| Formula | Symmetry | lab value | Method | Electron effective mass [m_e] |
|---|---|---|---|---|
| CoPSe | Pca21 | - | HISS | 1.45 |
| monoclinic AgAsO3 | C2/m, No. 12 | - | HISS | 0.33 |
| orthorhombic SnGePt2O8 | Immm, No. 71 | - | hybrid DFT (HSE06) | 0.29 |
| MgGaAlSe3Te | P1 | - | rev-vdW-DF2 | 0.19 |
| wurtzite AlAs | P6_3mc, No. 186 | AlAs (zinc blende, F-43m): electron mass 0.71 m_e (density-of-states) | TPSS | 0.30 |
| triclinic KGeTe3 | P-1, No. 2 | - | DFT (PBEsol) | 0.47 |
| monoclinic Ga5P2As2Sb | C2, No. 5 | - | hybrid DFT (HSE06) | 0.09 |
| monoclinic Cd3ZnS3Te | Cm, No. 8 | - | DFT (r2SCAN) | 0.14 |
| Cs3Bi3S3Te2Se | Cm | - | TASK | 0.26 |
| scheelite-type YAsO4 | - | - | hybrid DFT (HSE06) | 0.47 |
| rhombohedral Bi2S2Se | R-3m, No. 166 | - | r2SCAN+D3(BJ) | 0.20 |
| tetragonal KAg2VO4 (potassium silver vanadium oxide) | I-42m, No. 121 | - | PBEsol+U | 0.97 |